DFT results

Compound	System	Theory	Remark	Result
CdTe (F-43m) with As on 3.12% of the Te sites (4.5×10²⁰ cm⁻³)	periodic array of neutral dopants, at the undoped r2SCAN+rVV10 lattice, no spin-orbit coupling	LAK on r2SCAN geometries	not checked against measurements	E_V − E_F (undoped host with the same number of holes in jellium) 0.125 eV
4H-SiC:Be (P63mc, [Be] = 1.3×10²¹ cm⁻³, 2.78% of Si sites)	neutral dopant in a periodic supercell, hexagonal site with 4 C neighbors, undoped r2SCAN lattice parameters, 3m site symmetry, without SOC	TASK on r2SCAN geometries	not checked against measurements; another form is close in energy, and other methods may prefer it	rigid-band Fermi energy measured downward from the valence band edge of the dopant-free host at matched hole density 0.321 eV; Fermi-level DOS of the undoped crystal in the rigid-band approximation (RBA) at the same hole density p 1.3e+22 per eV per cm³
GaAlAs₂ (space group P-4m2) in which Be replaces 3.12% of the Ga atoms (3.4×10²⁰ cm⁻³)	ordered alloy, periodically repeated neutral dopants, lattice constants fixed at the undoped r2SCAN values, no SOC	DFT-r2SCAN	not checked against measurements	rigid-band Fermi energy measured downward from the valence band edge of the dopant-free host at matched hole density 0.122 eV; Fermi-level DOS of the undoped crystal in the rigid-band approximation (RBA) at the same hole density p 4.7e+21 per eV per cm³
heavily doped BAs (F-43m) with 1.56% substitution of As by Ge ([Ge] = 5.7×10²⁰ cm⁻³)	periodically repeated neutral dopants, lattice constants fixed at the undoped r2SCAN values, no SOC	HSE06 on r2SCAN geometries	not checked against measurements	energy difference between the valence band edge and the Fermi level (E_v − E_F) 0.247 eV; E_C − E_F 1.997 eV
heavily doped GaSb (F-43m) with 3.12% substitution of Sb by Si ([Si] = 5.5×10²⁰ cm⁻³)	periodic impurity array (q = 0), undoped r2SCAN+rVV10 latt. params., w/o SOC	TASK on r2SCAN geometries	not checked against measurements	energy difference between the valence band edge and the Fermi level (E_v − E_F) 0.267 eV; E_C − E_F 1.170 eV
BP (space group F-43m) doped with C to 1.3×10²¹ cm⁻³ (3.12% substitution of P)	periodically repeated neutral dopants, lattice constants fixed at the undoped r2SCAN values, no SOC	LAK on r2SCAN geometries	not checked against measurements	energy difference between the valence band edge and the Fermi level (E_v − E_F) 0.353 eV; E_C − E_F 2.112 eV
InAlP₂ in the P-4m2 structure with 12.5% Zn occupancy of the In sublattice (1.4×10²¹ cm⁻³)	ordered alloy, periodically repeated neutral dopants, lattice constants fixed at the undoped r2SCAN values, no SOC	HSE06 on r2SCAN geometries	not checked against measurements	energy difference between the valence band edge and the Fermi level (E_v − E_F) 0.301 eV; E_C − E_F 2.533 eV
heavily doped BP (F-43m) with 1.56% substitution of P by Ge ([Ge] = 6.7×10²⁰ cm⁻³)	periodically repeated neutral dopants, lattice constants fixed at the undoped r2SCAN values, no SOC	TASK on r2SCAN geometries	not checked against measurements	rigid-band Fermi energy measured downward from the valence band edge of the dopant-free host at matched hole density 0.260 eV; Fermi-level DOS of the undoped crystal in the rigid-band approximation (RBA) at the same hole density p 4e+21 per eV per cm³
GaSb (F-43m) with Mg on 3.12% of the Ga sites (5.5×10²⁰ cm⁻³)	periodic array of neutral dopants, at the undoped r2SCAN+rVV10 lattice, no spin-orbit coupling	LAK on r2SCAN geometries	not checked against measurements	energy difference between the valence band edge and the Fermi level (E_v − E_F) 0.243 eV; E_C − E_F 1.016 eV
InSb (F-43m) with Ca on 3.12% of the In sites (4.5×10²⁰ cm⁻³)	periodic array of neutral dopants, at the undoped r2SCAN+rVV10 lattice, no spin-orbit coupling	LAK on r2SCAN geometries	not checked against measurements	energy difference between the valence band edge and the Fermi level (E_v − E_F) 0.172 eV; E_C − E_F 0.588 eV
BP (F-43m) with Si on 6.25% of the P sites (2.7×10²¹ cm⁻³)	periodic array of neutral dopants, at the undoped r2SCAN lattice, no spin-orbit coupling	TASK on r2SCAN geometries	not checked against measurements; the Fermi level is uncertain	energy difference between the valence band edge and the Fermi level (E_v − E_F) 0.561 eV; E_C − E_F 1.903 eV
heavily doped ZnTe (F-43m) with 3.12% substitution of Zn by Cu ([Cu] = 5.6×10²⁰ cm⁻³)	periodic impurity array (q = 0), undoped r2SCAN+rVV10 latt. params., w/o SOC	DFT-r2SCAN	not checked against measurements	rigid-band Fermi energy measured downward from the valence band edge of the dopant-free host at matched hole density 0.160 eV; Fermi-level DOS of the undoped crystal in the rigid-band approximation (RBA) at the same hole density p 5.3e+21 per eV per cm³
SiGe (F-43m) with Be on 3.12% of the Si sites (7.3×10²⁰ cm⁻³)	ordered alloy, periodic array of neutral dopants, at the undoped r2SCAN lattice, no spin-orbit coupling	HSE06 on r2SCAN geometries	not checked against measurements	E_V − E_F (undoped host with the same number of holes in jellium) 0.454 eV
2H-MoTe2 (P63/mmc) with As on 1% of the Te sites (2.6×10²⁰ cm⁻³)	bulk layered crystal, periodic array of neutral dopants, at the undoped r2SCAN+rVV10 lattice, no spin-orbit coupling	LAK on r2SCAN+rVV10 geometries	not checked against measurements	rigid-band Fermi energy measured downward from the valence band edge of the dopant-free host at matched hole density 0.081 eV; Fermi-level DOS of the undoped crystal in the rigid-band approximation (RBA) at the same hole density p 5.9e+21 per eV per cm³
heavily B-doped diamond (Fd-3m, doping concentration 1.4 × 10²¹ cm⁻³, 0.781% of C lattice sites)	periodically repeated neutral dopants, lattice constants fixed at the undoped r2SCAN values, no SOC	TASK on r2SCAN geometries	not checked against measurements	energy difference between the valence band edge and the Fermi level (E_v − E_F) 0.368 eV; E_C − E_F 4.570 eV
BP (space group F-43m) doped with Ge to 1.3×10²¹ cm⁻³ (3.12% substitution of P)	periodically repeated neutral dopants, lattice constants fixed at the undoped r2SCAN values, no SOC	HSE06 on r2SCAN geometries	not checked against measurements	E_V − E_F (undoped host with the same number of holes in jellium) 0.365 eV
heavily doped ZnSe (F-43m) with 3.12% substitution of Zn by Na ([Na] = 6.9×10²⁰ cm⁻³)	periodically repeated neutral dopants, lattice constants fixed at the undoped r2SCAN values, no SOC	HSE06 on r2SCAN geometries	not checked against measurements	rigid-band Fermi energy measured downward from the valence band edge of the dopant-free host at matched hole density 0.147 eV; Fermi-level DOS of the undoped crystal in the rigid-band approximation (RBA) at the same hole density p 7.1e+21 per eV per cm³
GaAs (space group F-43m) doped with Hg to 1.4×10²¹ cm⁻³ (6.25% substitution of Ga)	periodically repeated neutral dopants, lattice constants fixed at the undoped r2SCAN values, no SOC	TASK on r2SCAN geometries	not checked against measurements	energy difference between the valence band edge and the Fermi level (E_v − E_F) 0.309 eV; E_C − E_F 1.686 eV